Crystal	Space group	Theory	Calculated band-gap energy [eV]
Ti₂PdRh₅	I4/mmm	hybrid DFT (HSE06)	0.00